{"formula": "Nb5Si2", "sg": "C2/m", "xc": "r2SCAN", "formation energy per atom [eV atom⁻¹]": -0.51}
{"formula": "Cr3GeC", "sg": "Cmcm", "xc": "PBEsol", "formation energy per atom [eV atom⁻¹]": -0.13}
{"formula": "YScPa₂O₈", "sg": "P4̄2m, no. 111", "xc": "r2SCAN", "formation energy per atom [eV atom⁻¹]": -3.95}
{"formula": "Sr₂₇Se₂₀S₆", "sg": "Fm3̄m, no. 225", "xc": "r²SCANh", "formation energy per atom [eV atom⁻¹]": -2.38}